First-principles data

## Pa-3 PdAs2(110) on P63/mmc InSe(0001)
r2SCAN+rVV10 results
remark: this method failed a lab check: work of separation
W$_{sep}$: 0.288 J m⁻²

## Fdd2 Sr3P4(010) on R-3c Ba3W2O9(11-23)
r2SCAN+rVV10 with HSE06 band edges results
valence band offset of Sr$_3$P$_4$ with respect to Ba$_3$W$_2$O$_9$: 4.02 eV
conduction band offset of Sr$_3$P$_4$ with respect to Ba$_3$W$_2$O$_9$: 0.599 eV

## a-Al$_2$O$_3$ with a Fe$_3$In metal gate
r2SCAN results
remark: a learned potential made the glass; this method failed a lab check: effective work function on HfO₂
effective gate work function φ$_m$,eff: 4.25 eV

## SrIn$_2$O$_4$(001)/BAs(110) stack
r2SCAN+rVV10 results
W$_{sep}$: 1.79 J m⁻²
shortest nearest-neighbour distance across the interface: 1.46 Å
potential step due to the interface dipole: -2.16 eV

## film of YZn(100) on AlP(100)
r2SCAN+rVV10 with HSE06 band edges results
remark: this method failed a lab check: a barrier's change between two metals on one substrate
electron injection barrier: 0.770 eV
hole injection barrier: 1.49 eV

## Bi$_{12}$GeO$_{20}$(110) with a ferroelectric orthorhombic ZrO$_2$(110) overlayer
r2SCAN+rVV10 with HSE06 band edges results
valence band offset of ZrO$_2$ with respect to Bi$_{12}$GeO$_{20}$: -0.429 eV
conduction band offset of ZrO$_2$ with respect to Bi$_{12}$GeO$_{20}$: 1.70 eV

## interface between Au(111) and ζ-Fe2N-structured Mo$_2$C(101)
r2SCAN+rVV10 results
W$_{sep}$: 2.81 J m⁻²
adhesion energy W$_{ad}$ (capped at twice the metal's surface energy): 2.45 J m⁻²
contact angle (CA): 0 degrees
equilibrium interface separation d$_{eq}$: 1.95 Å

## GaS(0001) with a LaOS(110) overlayer
r2SCAN+rVV10 with HSE06 band edges results
valence band offset of LaOS with respect to GaS: 1.94 eV
conduction band offset of LaOS with respect to GaS: 2.17 eV

## KNiF$_3$(110)/SnO$_2$(100) stack
r2SCAN+rVV10 results
W$_{sep}$: 1.61 J m⁻²
shortest nearest-neighbour distance across the interface: 2.01 Å
potential step due to the interface dipole: -1.09 eV

## MoP(10$\bar{1}$1)/AgCd$_2$GaS$_4$(010) stack
r2SCAN+rVV10 results
remark: this method failed a lab check: work of separation
W$_{sep}$: 1.48 J m⁻²

## Sc$_5$Si$_3$(10$\bar{1}$0)/GdScO$_3$(001) stack
r2SCAN+rVV10 results
shortest nearest-neighbour distance across the interface: 1.99 Å
potential step due to the interface dipole: 0.446 eV

## interface between Pt$_3$Sn(111) and TiO$_2$(001) (anatase type)
r2SCAN+rVV10 results
remark: this method failed a lab check: a work of adhesion's change between two substrates
W$_{sep}$: 0.880 J m⁻²
adhesion energy W$_{ad}$ (capped at twice the metal's surface energy): 0.877 J m⁻²
contact angle (CA): 119 degrees